Q: What does PET-OMat-S (machine-learned potential) give for trigonal ordered Zr₀.₅Ti₀.₅MoMgC in P3m1 (2/2 SL)?
A: The formation energy is -0.24 eV/atom.

Task: estimate the HSE06 result for monoclinic ordered Sc₂MnFeSi₁.₅Ge₀.₅ in Pm (4/4 SL) (remark: doubtful: it includes the strain energy of another functional's geometry).
Answer: formation energy -0.61 eV/atom

Q: What does r²SCAN give for orthorhombic Co₃Pt in Pmmn (remark: doubtful: it includes the strain energy of another functional's geometry)?
A: The formation energy is -0.10 eV/atom.

Q: What does r²SCAN give for trigonal Ag₂Au in P3̄m1?
A: The formation energy is -0.04 eV/atom.

Q: What does rev-vdW-DF2 give for ZrI2Cl in Ama2?
A: The formation energy is -1.49 eV/atom.

Q: What does SevenNet-l3i5 (machine-learned potential) give for monoclinic Zn₂VSe₂S₂ in C2 (1/1 SL)?
A: The formation energy is -0.64 eV/atom.

Task: estimate the WC result for monoclinic ScGaGeTe in P2₁/m (2/2 SL) (remark: doubtful: it includes the strain energy of another functional's geometry).
Answer: formation energy -0.48 eV/atom

Task: estimate the GGA-PBEsol result for hexagonal MnAl₂Ge in P6₃/mmc.
Answer: formation energy -0.19 eV/atom

Task: estimate the LDA result for trigonal HfVSe₂S₂ in P3̄m1 (2/2 SL) (remark: doubtful: it includes the strain energy of another functional's geometry).
Answer: formation energy -1.02 eV/atom

Task: estimate the HSE06 result for tetragonal VZnAl₂ in I4̄m2 (remark: doubtful: it includes the strain energy of another functional's geometry).
Answer: formation energy -0.21 eV/atom

Task: estimate the GGA-PBEsol result for CoPtNi in P-6m2.
Answer: formation energy 0.01 eV/atom

As measured, NbN (phase not stated) has a formation enthalpy of -236.4 kJ/mol (298.15 K).
Q: What does r²SCAN+rVV10 give for δ′-NbN (remark: doubtful: it includes the strain energy of another functional's geometry)?
A: The formation energy is -1.44 eV/atom.

Q: What does GGA-PBEsol give for HfV2MoN2 in Imm2?
A: The formation energy is -0.89 eV/atom.

As measured, GaPO4 (trigonal, P3121) has a formation enthalpy of -1413 kJ/mol.
Task: estimate the GGA-PBEsol result for tetragonal GaPO₄ in I4̄.
Answer: formation energy -2.21 eV/atom

Q: What does HSE06 give for hexagonal NbIr₃ in P6₃/mmc (remark: doubtful: it includes the strain energy of another functional's geometry)?
A: The formation energy is -0.80 eV/atom.

Q: What does HSE06 give for rhombohedral CsKRbAu₃As₂ in R3m (1/1 SL)?
A: The formation energy is -0.55 eV/atom.

Q: What does GGA-PBEsol give for Ti2AgAu in P2/m (4 + 4 superlattice)?
A: The formation energy is -0.20 eV/atom.

Q: What does MACE-MPA-0 (machine-learned potential) give for monoclinic MnFeCo₂Ge₂ in P2₁/c (2/2 SL)?
A: The formation energy is -0.16 eV/atom.

Task: estimate the PET-OMat-S (machine-learned potential) result for orthorhombic Ru₂NiPt₈Au in Pmm2 (2/2 SL).
Answer: formation energy 0.07 eV/atom

Q: What does GGA-PBEsol give for rhombohedral Er₂SbSe in R3̄m?
A: The formation energy is -1.54 eV/atom.

Q: What does PET-OMat-S (machine-learned potential) give for tetragonal Be₈CoIrAl₂ in P4̄m2 (2/2 SL)?
A: The formation energy is -0.46 eV/atom.

Task: estimate the LDA result for cubic CoN in F4̄3m (remark: doubtful: it includes the strain energy of another functional's geometry).
Answer: formation energy -0.43 eV/atom

Task: estimate the HSE06 result for cubic AlSe in Fm3̄m.
Answer: formation energy -0.46 eV/atom

When SiS2 (Ibam) is measured, the formation enthalpy is -250.6 kJ/mol (298 K).
Task: estimate the r²SCAN+D3(BJ) result for CdI2-type SiS₂ in P3̄m1.
Answer: formation energy -0.74 eV/atom

Task: estimate the RPA@r²SCAN result for Ag2SnP2 in P-3m1.
Answer: formation energy 0.19 eV/atom

Q: What does LDA give for monoclinic CsKCAs₂ in Cm (1/1 SL) (remark: doubtful: it includes the strain energy of another functional's geometry)?
A: The formation energy is 0.12 eV/atom.

Task: estimate the LDA result for rhombohedral ordered Ga₀.₅Al₀.₅O in R3̄m (remark: doubtful: it includes the strain energy of another functional's geometry).
Answer: formation energy -2.57 eV/atom

Q: What does r²SCAN give for hexagonal ordered MnCoSi₀.₅Ge₀.₅ in P6̄m2 (1/1 SL) (remark: doubtful)?
A: The formation energy is -0.28 eV/atom.

Task: estimate the PET-OMAD-S (machine-learned potential) result for orthorhombic ordered Mg₀.₂₅Cd₀.₂₅Zn₀.₂₅Hg₀.₂₅Se in Pmm2 (1/1 SL).
Answer: formation energy -0.65 eV/atom

Q: What does PET-OMat-S (machine-learned potential) give for Y3CdN in P4/mmm?
A: The formation energy is -0.79 eV/atom.

Task: estimate the r²SCAN result for Sc2InS in P63/mmc.
Answer: formation energy -1.34 eV/atom

Q: What does r²SCAN give for orthorhombic BaPtGaSnGe in Aem2 (1/1 SL)?
A: The formation energy is -0.71 eV/atom.